Calculations on a Ga atom (neighbours O at 1.84, 1.84, 1.86 and 1.88 Å; nearest metal Ga at 2.98 Å; 2.39 Å from the defect) at interstitial H (charge +1; as a hydroxyl; nearest metals Ga at 2.4 Å, Zn at 2.5 Å, Zn at 2.7 Å, Zn at 2.8 Å and Ga at 2.9 Å) in amorphous InGaZnO4 (a-InGaZnO4) with HSE06 ΔSCF on r2SCAN geometries (remark: not checked against measurements; a learned potential made the glass; includes a lasting rearrangement of the glass; without the cell's charged background, about 0.2 eV higher per unit of positive charge) yield a core-electron binding energy shift ΔCEBE of Ga 2p from the Ga mean in the defect-free film of 0.36 eV.